Simulation summary

crystal & space group & system & theory & remark & result \\
\hline
CaPdAlSi2 & I-4m2 & - & SCAN+rVV10 & - & density of states within about 0.4 eV of the Fermi level 0.200 states/eV per atom \\
La2ScGe2 & P4/mbm & (1 0 0)-oriented surface, 7.5-Å-thick slab & GGA-PBEsol & - & work function 2.6 eV \\
CdZn7S6Se2 & P3m1 & neutral Li interstitial, 48-atom cell & r²SCAN & - & largest shift of a host atom 0.191 Å \\
CoZnSb & F-43m & P substituting for Sb, 1 in 8 & GGA-PBEsol & - & density of states within about 0.4 eV of the Fermi level 0.714 states/eV per atom \\
TiMnO4 & I-4m2 & Fe replacing Mn, 1 of 5 replaced & AM05 & doubtful: it includes the strain energy of another functional's geometry & substitution energy 1.7 eV \\
HfTaGe & P4/nmm & (0 0 1)-oriented surface, 7.4-Å-thick slab & HSE & doubtful: it includes the strain energy of another functional's geometry & surface energy 2.4 J/m² \\
SrSnO3 & Imma & Mo replacing Sn, 1 of 8 replaced & LDA+U & doubtful: differences from other cells or methods may come from unequal k-meshes, smearings or other settings & largest spin moment on one atom 1.333 μB \\
Cr4Ru & I4/m & (1 0 0)-oriented surface, 9.6-Å-thick slab & MACE-MPA-0 (machine-learned potential) & - & surface energy 2.9 J/m² \\
M'-YTaO4 & P2/c & Sn substituting for Y, 1 in 4 & r2SCAN+rVV10 & - & net spin moment of the cell 1 μB; largest spin moment on one atom 0.237 μB \\
PtPd2Ag6 & C2/m & (1 0 0)-oriented surface, 16.9-Å-thick slab & EAM (force field) & - & surface energy 1.3 J/m² \\
MnNi3Ga2 & P-3m1 & - & vdW-DF2 & - & density of states within about 0.2 eV of the Fermi level 0.622 states/eV per atom; spin polarisation near the Fermi level -30.80 %; largest spin moment on one atom 3.187 μB \\
NiAuZn3 & P2_1/m & (0 1 0)-oriented surface, 5.5-Å-thick slab & HSE & - & computed band gap 0.0 eV \\
chalcopyrite ZnSnAs2 & - & - & GGA-PBEsol & - & bulk modulus 61 GPa \\
MnRuBi2P2 & Pm & - & MACE-MPA-0 (machine-learned potential) & - & bulk modulus 44 GPa \\
Co2FeSi & Fm-3m & Rh substituting for Si, 1 in 8 & HISS & doubtful & density of states within about 0.4 eV of the Fermi level 0.154 states/eV per atom; net spin moment of the cell 49.01 μB \\
RuCuGa2 & P4/mmm & (1 1 0)-oriented surface, 6.6-Å-thick slab & GGA-PBEsol & - & work function 4.8 eV \\
GaAlBP3 & Cm & neutral Li interstitial, vs. pure elements, 36 atoms/cell & PET-MAD-S 1.6 (machine-learned potential) & - & formation energy 0.0 eV \\
CoPt5 & Cmmm & (0 1 0)-oriented surface, 5.8-Å-thick slab & r2SCAN+rVV10 & - & density of states within about 0.2 eV of the Fermi level 0.836 states/eV per atom; largest spin moment on one atom 2.378 μB \\
NpTe & Fm-3m & (110) surface, 6.5 Å film & r²SCAN & - & work function 3.1 eV \\
Mn6FeGaN2 & Fm-3m & - & r²SCAN & - & density of states within about 0.4 eV of the Fermi level 0.521 states/eV per atom; spin polarisation near the Fermi level -36.99 %; largest spin moment on one atom 3.142 μB \\
Ti5TaN6 & C2/m & (010) surface, 9.0 Å film & r²SCAN & - & surface energy 2.7 J/m² \\
ordered Hf0.25Zr0.25Ti0.5O2 & I-4 & - & r²SCAN & - & hole mass (harmonic mean over directions) 1.713 m_e \\
K2CuIrH6 & P-3m1 & - & r2SCAN+D3(BJ) & doubtful & hole mass (harmonic mean over directions) 2.021 m_e \\
Cu5Al & - & thin (10-10)-oriented layer, approximately 8 Å in thickness, {11-20}-oriented in the parent hexagonal frame, ruthenium in place of the outermost copper & HSE & - & work function 4.8 eV \\